| compound | space group | case | functional | remark | axial hyperfine parameter b of ⁹¹Zr (defined by A∥ = a + 2b) [MHz] |
|---|---|---|---|---|---|
| monoclinic ZrO2 | - | (N_O + Sc_Zr) complex, charge +1, spin 1/2, on the O site with 3 Zr at a mean 2.09 Å, about C1 symmetry, nucleus: Zr with 7 O at 2.08 to 2.28 Å, 3.14 Å from the atom with the most spin | r2SCAN on HSE06 geometries | the isotropic part lacks core polarization; in a test radical the isotropic part was over 25% off the all-electron value | -1.77 |
| ordered Hf0.5Zr0.5O2 | Pc | (Sc_Hf + V_O) complex, polar orthorhombic phase, Hf and Zr in alternate (001) planes, charge 0, spin 1/2, on the O site with 2 Hf and 1 Zr at a mean 2.11 Å, about C1 symmetry, nucleus: Zr with 6 O at 2.02 to 2.22 Å, with the most spin | r2SCAN on HSE06 geometries | the isotropic part lacks core polarization; in a test radical the isotropic part was over 25% off the all-electron value | -10.2 |
| quartz (SiO2) | P3_221 | (Sn_Si + Zr_Si) complex, charge +1, spin 1/2, about C1 symmetry, nucleus: Zr with 6 O at 1.89 to 2.74 Å, part of the defect, 2.33 Å from the atom with the most spin | HSE06 | the isotropic part lacks core polarization | 0.20 |
| ZrSiO4 | I4_1/amd | (F_O + N_O) complex, charge +1, spin 1/2, about Cs symmetry, nucleus: Zr with 6 O at 2.05 to 2.25 Å, 1 N at 2.30 Å and 1 F at 2.34 Å, 2.3 Å from the atom with the most spin | HSE06 | the isotropic part lacks core polarization | 0.57 |